DFT results

Task: estimate the transition-state theory on r²SCAN+rVV10 result for bis(ethylcyclopentadienyl)ruthenium adsorbed on a full inhibitor layer of 1,3-dimethylimidazol-2-ylidene (bound by IMe + H* → C5H9N2*; 0.7 per nm²) on methylated amorphous SiO₂ as a model for SiOCH, with 2.8 Si–CH₃ nm⁻² and 1.4 OH nm⁻² (1.45 nm² periodic slab model) (remark: not checked against measurements; one patch of a glass that a learned potential made; the slab may have a lower form; with estimated vibrations).
Answer: Arrhenius activation energy of molecular desorption (250 °C) 0.79 eV, log10 of the prefactor of molecular desorption in s⁻¹ (250 °C) 18.2, log10 of the rate constant of molecular desorption in s⁻¹ (150 °C) 8.8, log10 of the rate constant of molecular desorption in s⁻¹ (250 °C) 10.7 and log10 of the rate constant of molecular desorption in s⁻¹ (350 °C) 11.9